Simulation summary

Within r²SCAN+SOC, a neutral vacancy on the Rh sublattice (VRh) (4-fold site) in Zn₂Rh₂Sr in No. 139 (periodic cell with 30 atoms) is found to have a density of states within about 0.4 eV of the Fermi level of 0.499 states/eV per atom.
Within r²SCAN, HfCuTlS₃ in No. 63 is found to have a volume of 21 Å³/atom.
A neutral vacancy on the Se sublattice (VSe) in In₂CuS₂Se₂ in No. 5 (relative to the pure elements, supercell of 35 atoms) was studied in PET-OMat-S (machine-learned potential), where its formation energy equals 0.6 eV.
Within r²SCAN, the (110) face of AuGeP₂ in No. 122 (7.8 Å thick layer) is found to have a surface energy of 0.6 J/m2.
Within AM05, the (010) face of PbSbO₂I in No. 11 (10.6 Å thick layer) is found to have an ionization energy of 5.3 eV.
Within r²SCAN, the (100) face of AuPd₈ in No. 139 (12.4 Å thick layer) (remark: doubtful) is found to have a density of states within about 0.2 eV of the Fermi level of 1.993 states/eV per atom.
Within HISS, the (010) face of Al₅NiRh₆ in No. 65 (18.8 Å thick layer) is found to have a computed band gap of 0.0 eV.
An atomically thin sheet of VPO₅ in No. 129 (2 monolayers) was studied in LDA, where its mean electron effective mass equals 1.71 m_e.
Within PBEsol, As substituting for Mg in bridgmanite (MgSiO3) in Pnma (1 in 8) is found to have a substitution energy of 7.4 eV.
The (110) face of Zn₄Pt₅Fe in No. 123 (6.0 Å thick layer) was studied in HSE06, where its net magnetic moment equals 0.4 μB/atom.
Within r²SCAN, the (11-20) face of ordered V₂In₀.₅Ga₀.₅C in No. 187 (5.9 Å thick layer) is found to have a surface energy of 2.5 J/m2.
K2TlBr3 in Immm was studied in r²SCAN, where its formation energy equals -1.7 eV/atom.
Within r²SCAN+SOC, Ag substituting for W in δ-WN in P-6m2 (1 in 18) is found to have a substitution energy of 0.3 eV.
Within r²SCAN, Mn₂Pt₃Ni₃La₄Si₈ in No. 5 is found to have a density of states within about 0.4 eV of the Fermi level of 0.445 states/eV per atom, a spin polarisation near the Fermi level of 5.38 %, a largest spin moment on one atom of 3.644 μB and an energy of mixing from La2Ni3MnSi4 and La2Pt3MnSi4 in the P-4m2 structure of -5.614 meV/atom.
Within HISS, the (010) face of Al₂FeLiO₆ in No. 12 (8.4 Å thick layer) (remark: not the ground state) is found to have a largest spin moment on one atom of 2.950 μB.
The (110) face of In₃PtSc₄ in No. 123 (11.4 Å thick layer) was studied in r²SCAN+SOC, where its computed band gap equals 0.0 eV.